Computed values

| Formula | Symmetry | System | Theory | Remark | Calculated band gap [eV] |
|---|---|---|---|---|---|
| Ti6Sn2O | Fm-3m | - | r²SCAN | - | 0.0 |
| Ta2ReMn | Pmma | - | TPSS | - | 0.0 |
| RbAuS2 | P4/mbm | - | LDA (VWN) | - | 1.1 |
| Mg2Zn3Al2 | - | (010) film, about 10 Å thick (on the ordered crystal's own axes), with Hg for the outermost Mg | HISS | - | 0.0 |
| Sc2Ir3Zn (10-10) | P-3m1 | slab thickness = 11.5 Å | HSE06 | - | 0.0 |
| VAu3 (100) | P4/nmm | slab thickness = 6.2 Å | GGA-PBEsol | - | 0.0 |
| Hf2CrSi2 (100) | P4/mbm | slab thickness = 16.0 Å | HSE06 | - | 0.0 |
| CsTmS2 (11-20) | R-3m | slab thickness = 4.0 Å | HSE06 | - | 3.5 |
| Mn4AlSnC2 | P-6m2 | (11-20) surface, 4.4 Å film | r²SCAN | not the ground state | 0.0 |
| Sc2Ni6Si | - | thin film exposing the (100) face, thickness: approx. 8 Å, indexing: ordered cell | r²SCAN | - | 0.0 |
| ZnPb3Si2 | Pn-3m | - | rSCAN | - | 0.0 |
| CaZnGe2N4 | I-4 | - | r²SCAN | - | 2.1 |
| Ti2GaN (11-20) | R3m | slab thickness = 5.9 Å | HISS | - | 0.0 |
| SrCaNi3 (11-20) | P3m1 | slab thickness = 6.0 Å | GGA-PBEsol | - | 0.0 |
| Cd2Zn4S5Te | P3 | - | GLLB-SC | - | 2.7 |
| LaMn2SiN (100) | Cmcm | slab thickness = 7.6 Å | HSE06 | not the ground state | 0.0 |